At the LAK level, α-nickel(II) sulfide in P63/mmc shows a density of states within about 0.2 eV of the Fermi level of 0.646 states/eV per atom and a mean Fermi velocity of 3.354 10⁵ m/s.
According to r²SCAN, TiTaCu2 in Pmmm (in the unit cell of TiTaAl2) has a density of states within about 0.2 eV of the Fermi level of 1.056 states/eV per atom and a mean Fermi velocity of 3.801 10⁵ m/s.
At the HSEsol level, InGaB2P3Sb in Cm shows a density of states within about 0.2 eV of the Fermi level of 0.067 states/eV per atom.
According to LDA, Ti4WRu3 in P4/mmm has a density of states within about 0.2 eV of the Fermi level of 0.562 states/eV per atom.
According to r²SCAN, Co2PtNiAl2 in P4mm has a density of states within about 0.2 eV of the Fermi level of 0.513 states/eV per atom, a spin polarisation near the Fermi level of -13.36 % and a largest spin moment on one atom of 1.688 μB.
At the PBEsol level, Ca2N2S in C2/c (uniaxial strain ∥ [010]: +0.8%) shows a density of states within about 0.2 eV of the Fermi level of 0.507 states/eV per atom, an energy relative to the unstrained cell of 0.248 meV/atom and a uniaxial stress, positive in tension of 0.540 GPa.
At the r²SCAN+D3(BJ)-ATM level, Pt3CuAl2 in P3m1 ((0001) plane strained biaxially by +3.6%) shows a density of states within about 0.2 eV of the Fermi level of 0.472 states/eV per atom, an energy relative to the unstrained cell of 29.48 meV/atom and a mean in-plane stress, positive in tension of 8.075 GPa.
According to AM05, zirconium carbosulfide MAX phase ((10-10) plane strained biaxially by -1.5%) has a density of states within about 0.2 eV of the Fermi level of 0.206 states/eV per atom.
At the SOGGA level, Nb2VMn3 in P4/mmm (+1% biaxial strain in the (110) plane) shows a density of states within about 0.2 eV of the Fermi level of 0.378 states/eV per atom, an energy relative to the unstrained cell of 2.944 meV/atom and a mean in-plane stress, positive in tension of 3.762 GPa.
According to PBEsol, AlB2-type TiB2 in P6/mmm (-2.25% uniaxial strain along [11-20], other dimensions held) has a density of states within about 0.2 eV of the Fermi level of 0.127 states/eV per atom, an energy relative to the unstrained cell of 9.368 meV/atom and a uniaxial stress, positive in tension of -16.26 GPa.
At the r²SCAN+D3(BJ) level, NbPt2S5Se in P3m1 shows a density of states within about 0.2 eV of the Fermi level of 0.261 states/eV per atom.
At the HSE06 level, HfGa2Al3 in P-4m2 shows a density of states within about 0.2 eV of the Fermi level of 0.256 states/eV per atom.
According to optB86b-vdW, SnSi3 in P2/m (in the unit cell of GeSi3) has a density of states within about 0.2 eV of the Fermi level of 0.069 states/eV per atom.
According to HSE06, NbMo in Imma has a density of states within about 0.2 eV of the Fermi level of 0.481 states/eV per atom and a mean Fermi velocity of 7.559 10⁵ m/s.
According to PBEsol, PdCu2 in Fd-3m has a density of states within about 0.2 eV of the Fermi level of 0.345 states/eV per atom.
According to HSE06, TiAlSi in Cmcm (in the unit cell of TiGaSi) has a density of states within about 0.2 eV of the Fermi level of 0.326 states/eV per atom.